Zn₂SnO₄ (P₄₁₂₂) doped to 1.5×10²¹ cm⁻³ with W on the Sn sublattice (12.5% of sites) (non-SOC calculation, ordered array of neutral impurities, host at its undoped r2SCAN lattice constants) was studied in TASK on r²SCAN geometries (remark: not checked against measurements), where its dopant scattering potential for electrons (rms matrix element times cell volume, between states 0.81 Å⁻¹ apart and 1.69 eV from the band edge) equals 55 eV Å³.
Within TASK on r²SCAN geometries, Ga:CdS in the wurtzite (P6₃mc) structure at [Ga] = 2.8×10²⁰ cm⁻³, i.e. 1.39% of the Cd sites (regular array of uncharged dopant atoms, r2SCAN+rVV10-optimized cell of the undoped host, spin-orbit effects omitted) (remark: not checked against measurements) is found to have a dopant scattering potential for electrons (rms matrix element times cell volume, between states 0.31 Å⁻¹ apart and 0.46 eV from the band edge) of 270 eV Å³.
Within HSE06 on r²SCAN geometries, diamond (Fd-3m) with 3.12% of the C atoms replaced by Si (5.5×10²¹ cm⁻³) (non-SOC calculation, ordered array of neutral impurities, host at its undoped r2SCAN lattice constants) (remark: not checked against measurements) is found to have a dopant scattering potential for electrons (rms matrix element times cell volume, between states 1.25 Å⁻¹ apart and 0.34 eV from the band edge) of 20 eV Å³.
Within LAK on r²SCAN geometries, SrTiO₃ in the cubic Pm-3m structure with 12.5% of the Ti atoms replaced by Nb (2.1×10²¹ cm⁻³) (non-SOC calculation, ordered array of neutral impurities, host at its undoped r2SCAN lattice constants) (remark: not checked against measurements; forms that distort the whole host were lower) is found to have a dopant scattering potential for electrons (rms matrix element times cell volume, between states 0.80 Å⁻¹ apart and 0.09 eV from the band edge) of 39 eV Å³.
Within LAK on r²SCAN geometries, heavily doped Ge (Fd-3m) with Pb substituting for 0.781% of the host atoms (3.4×10²⁰ cm⁻³) (periodic arrangement of neutral dopant atoms, undoped bulk r2SCAN cell dimensions, without spin-orbit coupling, E_CBM evaluated at L) (remark: not checked against measurements) is found to have a dopant scattering potential for electrons (rms matrix element times cell volume, between states 0.96 Å⁻¹ apart and 0.02 eV from the band edge) of 35 eV Å³.
Within TASK on r²SCAN geometries, Si3Ge (P-4m2) with Bi on 1.56% of the Ge sites (1.9×10²⁰ cm⁻³) (ordered alloy, periodic array of neutral dopants, at the undoped r2SCAN lattice, no spin-orbit coupling) (remark: not checked against measurements) is found to have a dopant scattering potential for electrons (rms matrix element times cell volume, between states 0.40 Å⁻¹ apart and 0.20 eV from the band edge) of 120 eV Å³.
germanium-doped α-Ga₂O₃ (R-3c), 6.25% Ga-site substitution, 2.6×10²¹ cm⁻³ (non-SOC calculation, ordered array of neutral impurities, host at its undoped r2SCAN lattice constants) was studied in HSE06 on r²SCAN geometries (remark: not checked against measurements), where its dopant scattering potential for electrons (rms matrix element times cell volume, between states 0.86 Å⁻¹ apart and 1.91 eV from the band edge) equals 78 eV Å³.